Calculated properties

When hexagonal close-packed Ni is calculated with revPBE (remark: without LO-TO splitting), the highest Γ-point phonon frequency is 223 cm⁻¹.
We ran CHGNet 0.3.0 (machine-learned potential) on BaSrMgO3 (Imm2) and found that its lowest zone-centre optic mode frequency (negative when imaginary) is -111.7 cm⁻¹.
We ran PBEsol on SrAl2ZrO6 (R32) and found that its calculated electronic band gap is 3.5 eV.
We ran LDA on P4Si3 (#176) (remark: doubtful: it includes the strain energy of another functional's geometry) and found that its formation energy per atom is 0.1 eV per atom.
We ran PBEsol on HfO6Sr2Zr (#25) and found that its mean atomic volume is 14 Å³/atom.
We ran PBE+D4 on ordered AlP0.5As0.5 (#8) and found that its formation energy per atom is -0.5 eV per atom.
When TaVS5 (Pm) (at 10 GPa) is calculated with LDA, the N(E) within ~0.2 eV of E_F is 0.547 states/eV per atom.
We ran MACE-MPA-0 (machine-learned potential) on CoPdSi2 (#4) and found that its incompressibility is 197 GPa.
We ran CHGNet 0.3.0+D3(BJ) (machine-learned potential) on HO2Sc (#36) (at 2 GPa) (remark: without LO-TO splitting) and found that its highest Γ-point phonon frequency is 2807 cm⁻¹.
We ran PBE on zinc-blende ZnS (F-43m) (+2% biaxial strain in the (111) plane) (remark: doubtful) and found that its lattice strain Δd/d_0 of the (111) planes is -1.149 %.
When ordered Sc0.8Ga0.2N (#139) is calculated with SevenNet-l3i5 (machine-learned potential) (remark: without LO-TO splitting), the highest Γ-point phonon frequency is 643 cm⁻¹.
When δ′-Al3Li (#221) (+4.5% shear strain between [001] and [110]) is calculated with r2SCAN+D3(BJ)-ATM (remark: without LO-TO splitting), the highest Γ-point phonon frequency is 415 cm⁻¹.
When C4FeY2 (#72) is calculated with PBE, the formation energy per atom is -0.3 eV per atom.
We ran r2SCAN on ordered Sn0.3125Ge0.6875 (#25) (-0.75% biaxial strain in the (010) plane) and found that its N(E) within ~0.4 eV of E_F is 0.038 states/eV per atom.
When CdMgO3Zn (#8) is calculated with PBEsol, the calculated lowest direct bandgap is 0.816 eV.
When ordered ReSe0.25Te1.75 (#156) is calculated with LDA, the N(E) within ~0.4 eV of E_F is 0.849 states/eV per atom.